Formula, Symmetry, System, Theory, Remark, Result
samarium silver germanide SmAg₂Ge₂, I4/mmm, -2% equibiaxial strain in (001), MACE-MPA-0 (machine-learned potential), -, "energy relative to the unstrained cell 6.589 meV/atom; mean in-plane stress, positive in tension -2.674 GPa"
ruthenium iridium oxide RuIr₃O₈, Immm, -1% equibiaxial strain in (100), PET-MAD-S 1.6 (machine-learned potential), -, "energy relative to the unstrained cell 2.872 meV/atom; mean in-plane stress, positive in tension -4.458 GPa"
tin telluride Sn₂Te₃, R3̄m, +2.4% equibiaxial strain in (0001), rev-vdW-DF2, doubtful, energy relative to the unstrained cell 3.277 meV/atom
Li₂Si₃O₇ (lithium trisilicate), Pbcm, uniaxial strain ∥ [100]: -0.8%, GGA-PBEsol, -, "energy relative to the unstrained cell 0.202 meV/atom; uniaxial stress, positive in tension -0.666 GPa"
Cd2Hg2ZnSe5, I-4m2, -2% uniaxial strain along [001], N12, -, "energy relative to the unstrained cell 1.063 meV/atom; uniaxial stress, positive in tension -0.549 GPa"
InSb (indium antimonide), Cmcm, "[010], [100] shear strain component = +1.5%", r²SCAN, doubtful, energy relative to the unstrained cell 0.409 meV/atom
anosovite-type tantalum(V) nitride, -, uniaxial strain ∥ [100]: -3%, PET-OMAD-S (machine-learned potential), -, "energy relative to the unstrained cell 10.11 meV/atom; uniaxial stress, positive in tension -8.429 GPa"
lanthanum iron aluminum oxide La₃FeAl₂O₉, Cmmm, uniaxial strain ∥ [010]: -0.8%, PET-OMat-S (machine-learned potential), -, "energy relative to the unstrained cell 0.638 meV/atom; uniaxial stress, positive in tension -2.306 GPa"
La₂GeBr₂, P3̄m1, "[11̄00], [112̄0] shear strain component = +1.12%", rev-vdW-DF2, -, energy relative to the unstrained cell 0.280 meV/atom; shear stress 0.249 GPa
yttrium scandium niobium carbide YScNb₃C₄, Cm, -2.4% equibiaxial strain in (001), PET-OMAD-S (machine-learned potential), -, "energy relative to the unstrained cell 20.53 meV/atom; mean in-plane stress, positive in tension -10.59 GPa"
Ag5PO4F2, Amm2, -3% uniaxial strain along [100], SevenNet-l3i5+D3(BJ) (machine-learned potential), -, "energy relative to the unstrained cell 2.351 meV/atom; uniaxial stress, positive in tension -1.911 GPa"
LiMgLa₂Ru₂Si₄, C222, +3% equibiaxial strain in (001), SevenNet-l3i5 (machine-learned potential), -, "energy relative to the unstrained cell 13.11 meV/atom; mean in-plane stress, positive in tension 3.792 GPa"
IF₅ (iodine pentafluoride), Cmc2₁, "+3% equibiaxial strain in (001), other strain components zero", r2SCAN+D3(BJ), -, "energy relative to the unstrained cell 0.092 meV/atom; mean in-plane stress, positive in tension 0.742 GPa"
Sc2VAsO8, Amm2, "+2.25% biaxial strain in the (001) plane, other dimensions held", GGA-PBEsol, doubtful: two programs disagree under PBEsol, energy relative to the unstrained cell 8.516 meV/atom
Sb₄Te₃, R3̄m, uniaxial strain ∥ [0001]: +1.2%, SCAN+rVV10, -, "energy relative to the unstrained cell 0.443 meV/atom; uniaxial stress, positive in tension 0.367 GPa"
rubidium lithium gold hydride Rb₂LiAuH₆, I4/mmm, uniaxial strain ∥ [100]: -1%, GGA-PBEsol, -, "energy relative to the unstrained cell 0.192 meV/atom; uniaxial stress, positive in tension -0.296 GPa"